Calculated properties

formula	system	functional	result
bare monoclinic HfO2(-111)	recoil ejection of O from the surface, kick along the outward normal to the O atom, which has 4 O-Hf bonds to the surface and lies 1.94 Å below the highest atom, 1.31 nm² cell at 0 K, one trajectory after a recoil of 13.7 eV	r2SCAN molecular dynamics	upward displacement of the O atom at 41.61 fs 3.53 angstrom; upward displacement of the O atom at 51.84 fs 4.03 angstrom; upward displacement of the O atom at 63.24 fs 4.52 angstrom; upward displacement of the O atom at 75.54 fs 5.00 angstrom
initially bare TiN(100), then modified (added O: 8.4 per nm²)	recoil ejection of O from the surface, kick along the outward normal to the O atom, which has 2 O-Ti bonds to the surface and is outermost, 0.71 nm² cell at 0 K, one trajectory after a recoil of 11.04 eV	r2SCAN molecular dynamics	upward displacement of the O atom at 51.16 fs 3.54 angstrom; upward displacement of the O atom at 62.3 fs 4.02 angstrom